- V5Si (Cmmm): DFT (PBEsol) mass per unit volume 6.13 g/cm³, energy above the convex hull of competing phases 84 meV/atom, total DOS at the Fermi energy 0.92 per eV per atom